Calculated properties

BLYP gives the (100) surface of D022 VPd3 (space group I4/mmm) (3.8 Å film) (remark: not the ground state) a magnetic moment per atom of 0.5 μB per atom.